Calculated properties

compound & space group & method & result \\
\hline
Al$_{5}$Fe & No. 140 & DFT (r2SCAN) & elastic tensor component C$_{11}$ 179 GPa; elastic tensor component C$_{12}$ 43.2 GPa; elastic tensor component C$_{13}$ 46.8 GPa; elastic tensor component C$_{33}$ 240 GPa; elastic tensor component C$_{44}$ 38.6 GPa; elastic tensor component C$_{66}$ 50.3 GPa \\
Cu$_{2}$Pt$_{3}$W & No. 123 & DFT (r2SCAN) & elastic tensor component C$_{11}$ 396 GPa; elastic tensor component C$_{12}$ 138 GPa; elastic tensor component C$_{13}$ 197 GPa; elastic tensor component C$_{33}$ 279 GPa; elastic tensor component C$_{44}$ 124 GPa; elastic tensor component C$_{66}$ 82.0 GPa \\
Ni$_{2}$GdB$_{2}$C & No. 139 & DFT (r2SCAN) & elastic tensor component C$_{11}$ 300 GPa; elastic tensor component C$_{12}$ 136 GPa; elastic tensor component C$_{13}$ 144 GPa; elastic tensor component C$_{33}$ 264 GPa; elastic tensor component C$_{44}$ 66.2 GPa; elastic tensor component C$_{66}$ 136 GPa \\
BiPdBa & No. 187 & r2SCAN+rVV10 & elastic tensor component C$_{11}$ 90.9 GPa; elastic tensor component C$_{12}$ 65.0 GPa; elastic tensor component C$_{13}$ 32.1 GPa; elastic tensor component C$_{33}$ 54.3 GPa; elastic tensor component C$_{44}$ 20.9 GPa \\
C18H8CuF4N2O4 & P-1 & r2SCAN+rVV10 & elastic tensor component C$_{45}$ 4.2 GPa; elastic tensor component C$_{46}$ -1.1 GPa; elastic tensor component C$_{56}$ -1.0 GPa \\
GaNi$_{2}$Mg$_{3}$La$_{2}$ & No. 8 & DFT (r2SCAN) & elastic tensor component C$_{46}$ 5.3 GPa \\
Ru$_{2}$BaSb$_{2}$ & No. 139 & r2SCAN+rVV10 & elastic tensor component C$_{11}$ 160 GPa; elastic tensor component C$_{12}$ 63.0 GPa; elastic tensor component C$_{13}$ 53.3 GPa; elastic tensor component C$_{33}$ 54.4 GPa; elastic tensor component C$_{44}$ 44.2 GPa; elastic tensor component C$_{66}$ 66.5 GPa \\
ScY$_{3}$Si$_{2}$ & No. 71 & DFT (r2SCAN) & elastic tensor component C$_{44}$ 49.0 GPa; elastic tensor component C$_{55}$ 47.7 GPa; elastic tensor component C$_{66}$ 58.0 GPa \\
ZnMg$_{14}$Sc & No. 123 & DFT (r2SCAN) & elastic tensor component C$_{11}$ 47.4 GPa; elastic tensor component C$_{12}$ 39.7 GPa; elastic tensor component C$_{13}$ 37.9 GPa; elastic tensor component C$_{33}$ 50.5 GPa; elastic tensor component C$_{44}$ 38.1 GPa; elastic tensor component C$_{66}$ 44.8 GPa \\
ZnCaSrSbAs & No. 36 & r2SCAN+rVV10 & elastic tensor component C$_{44}$ 18.7 GPa; elastic tensor component C$_{55}$ 35.6 GPa; elastic tensor component C$_{66}$ 41.9 GPa \\
Co$_{2}$CrV$_{3}$P$_{6}$O$_{24}$ & No. 1 & r2SCAN+U & elastic tensor component C$_{24}$ -4.6 GPa; elastic tensor component C$_{25}$ -1.2 GPa; elastic tensor component C$_{26}$ -21.2 GPa; elastic tensor component C$_{34}$ -12.5 GPa; elastic tensor component C$_{35}$ -24.1 GPa; elastic tensor component C$_{36}$ 1.5 GPa \\
LaSiB & No. 187 & DFT (r2SCAN) & elastic tensor component C$_{11}$ 255 GPa; elastic tensor component C$_{12}$ 27.3 GPa; elastic tensor component C$_{13}$ 70.1 GPa; elastic tensor component C$_{33}$ 197 GPa; elastic tensor component C$_{44}$ 110 GPa \\